- bimolecular gas-phase abstraction step CH3 + IrH(PF3)4 → CH4 + Ir(PF3)4: ωB97X-D3(BJ) distance between the Ir and H atoms of the reacting bond in the first reactant 1.63 Å, MBO of the reacting Ir–H bond in reactant 1 0.72, q_Hirshfeld(Ir) in the first reactant -0.23 e